First-principles data

Q: What does transition-state theory on HSE06-D3(BJ)//r2SCAN+rVV10 give for the reaction Ru(tmm)(CO)3 → Ru(tmm)(CO)2* + CO (Ru(tmm)(CO)3 = tricarbonyl(trimethylenemethane)ruthenium) on (101) face of α-cristobalite (SiO$_{2}$) bearing 4.9 OCH$_{3}$ groups per square nanometer (1.63 nm² cell, gas at 10 Pa) (remark: r2SCAN+rVV10 missed its lab check on sticking probabilities)?
A: The Arrhenius activation energy at 250 °C, relative to the adsorbed state is 1.86 eV, the lg(k/s⁻¹) for the reaction starting from the adsorbed state, 250 °C is -5.1, the log10 of the reverse rate constant in s⁻¹ at 250 °C is 8.5 and the lg of the reactive collision probability at the surface at 250 °C is -18.1.

Q: What does transition-state theory on rev-vdW-DF2//r2SCAN+rVV10 give for the reaction Ru(tmm)(CO)3 → Ru(tmm)(CO)2* + CO* (Ru(tmm)(CO)3 = tricarbonyl(trimethylenemethane)ruthenium) at a full inhibitor layer of butylsilane (bound by SiH3(nBu) → SiC4H11* + ½ H2; 5.6 per nm²), less one molecule per cell, on clean TiN(100) (1.78 nm² cell, gas at 10 Pa) (remark: not checked against measurements; an unconfirmed saddle; with estimated vibrations)?
A: The Arrhenius activation energy at 250 °C, relative to the adsorbed state is 1.88 eV, the lg(k/s⁻¹) for the reaction starting from the adsorbed state, 250 °C is -6.8, the log10 of the reverse rate constant in s⁻¹ at 250 °C is 9.5 and the base-10 logarithm of the per-site forward rate in s⁻¹ at 250 °C, assuming no reverse reaction is -16.7.

Task: estimate the transition-state theory on rev-vdW-DF2//r2SCAN+rVV10 result for the reaction Hf(NMe2)4 → Hf(NMe2)3* + NMe2* (Hf(NMe2)4 = tetrakis(dimethylamido)hafnium) at a full inhibitor layer of butanethiol (bound by BuSH → C4H9S* + H*; 0.8 per nm²) on adsorbate-free amorphous HfO$_{2}$ (1.19 nm² cell, gas at 10 Pa) (remark: not checked against measurements; an unconfirmed saddle; one patch of a glass that a learned potential made; with estimated vibrations).
Answer: Arrhenius activation energy at 250 °C, relative to the adsorbed state 1.19 eV, lg(k/s⁻¹) for the reaction starting from the adsorbed state, 250 °C 1.7, log10 of the reverse rate constant in s⁻¹ at 250 °C 9.1 and base-10 logarithm of the per-site forward rate in s⁻¹ at 250 °C, assuming no reverse reaction 1.7

Q: What does transition-state theory on optB88-vdW//r2SCAN+rVV10 give for the reaction MoF6 → MoF5* + F* at a full inhibitor layer of aniline (bound by aniline → C6H6N* + ½ H2; 2.7 per nm²) on bare W(110) slab (1.48 nm² cell, gas at 10 Pa) (remark: not checked against measurements; from a constrained structure, not a true saddle; with estimated vibrations)?
A: The Arrhenius activation energy at 400 °C, relative to the adsorbed state is 0.40 eV, the lg(k/s⁻¹) for the reaction starting from the adsorbed state, 400 °C is 10.2, the log10 of the reverse rate constant in s⁻¹ at 400 °C is 9.8 and the base-10 logarithm of the per-site forward rate in s⁻¹ at 400 °C, assuming no reverse reaction is 4.1.